Calculated properties

## near-interfacial B_Si defect with H incorporated in SiO2-on-Si(001), 3.7 Å into the Si from interface 1
hybrid DFT (HSE06) results
remark: one site in one model; one charge is only metastable; the passivant doesn't stay bonded at the defect; its depth differs with its charge; this method missed its lab check
Et − Ev (0/-1), Si: 1.32 eV
Et − Ev (-1/-2), Si: 1.42 eV

## H_i near the interfaces of HfO2 with a SiO2 interlayer on Si(110), 2.7 Å into the amorphous SiO2 from interface 4, the lower (110) face of Si against SiO2, bonded to 1 O at charge +1, bonded to 1 H at charge -1
DFT (r2SCAN) results
remark: one site in one model; the defect moves or rebonds away from this site; its depth differs with its charge; the same calculation in HSE06 missed its lab check
Et − Ev (+1/-1), Si: 0.52 eV